Computed values

gaseous SnH3Br⁻, doublet, anion of: bromotrihydridotin / ωB97X-D3(BJ) / minimum Sn–H distance between central atom and ligand 1.737 angstrom / maximum centre-to-ligand Sn–H distance 1.804 angstrom / internuclear separation R(Sn–Br) 2.869 angstrom / Br-Sn-H bond angle (min.) 95 deg / max. bond angle Br-Sn-H 156 deg / smallest angle between two Sn–H bonds at the same Sn atom 100 deg